Computed values

We ran r2SCAN on tetragonal TiCrGe [I4/mmm] and found that its smallest chromium–chromium separation d_min is 2.57 Å and its distance between the nearest titanium and germanium atoms is 2.60 Å. When La2Mg4CoRh [Amm2] is calculated with r2SCAN, the distance between the nearest magnesium and rhodium atoms is 2.76 Å, the distance between the nearest magnesium and cobalt atoms is 2.77 Å, the distance between the nearest lanthanum and cobalt atoms is 2.96 Å and the distance between the nearest lanthanum and rhodium atoms is 2.99 Å. We ran r2SCAN+rVV10 on HgPuSnCl6 [P312] and found that its distance between the nearest plutonium and chlorine atoms is 2.72 Å, its distance between the nearest tin and chlorine atoms is 2.82 Å and its distance between the nearest mercury and chlorine atoms is 2.99 Å. When YRh4ZnIn2 [P4/mmm] is calculated with r2SCAN, the distance between the nearest rhodium and indium atoms is 2.71 Å, the distance between the nearest rhodium and zinc atoms is 2.71 Å and the distance between the nearest yttrium and rhodium atoms is 2.84 Å. When Ce2CoRu3 [R-3m] is calculated with r2SCAN, the distance between the nearest cobalt and ruthenium atoms is 2.51 Å and the distance between the nearest cerium and ruthenium atoms is 2.83 Å. When tetragonal Zn4AsNBr2 [I-4] is calculated with r2SCAN, the distance between the nearest zinc and nitrogen atoms is 1.92 Å, the distance between the nearest zinc and arsenic atoms is 2.34 Å and the distance between the nearest zinc and bromine atoms is 2.73 Å. When La2Au4InSi3 [P-4m2] is calculated with r2SCAN, the distance between the nearest gold and silicon atoms is 2.44 Å, the distance between the nearest gold and indium atoms is 2.72 Å and the distance between the nearest lanthanum and silicon atoms is 3.30 Å. When monoclinic CuCoOS [P21/m] is calculated with r2SCAN, the distance between the nearest copper and oxygen atoms is 1.89 Å and the distance between the nearest cobalt and sulfur atoms is 2.27 Å. We ran r2SCAN on LuBiO4 [I41/a] and found that its distance between the nearest bismuth and oxygen atoms is 2.04 Å and its distance between the nearest lutetium and oxygen atoms is 2.26 Å. We ran r2SCAN on tetragonal CaRhBN [P4/nmm] and found that its distance between the nearest boron and nitrogen atoms is 1.38 Å, its distance between the nearest rhodium and boron atoms is 2.25 Å and its distance between the nearest calcium and nitrogen atoms is 2.39 Å. We ran r2SCAN+rVV10 on monoclinic C8H10N4NiO6 [P21/c] and found that its distance between the nearest nickel and nitrogen atoms is 2.04 Å. We ran r2SCAN on triclinic Cu5Au4Al [P-1] and found that its distance between the nearest gold and aluminum atoms is 2.60 Å, its smallest copper–copper separation d_min is 2.62 Å and its distance between the nearest copper and gold atoms is 2.64 Å.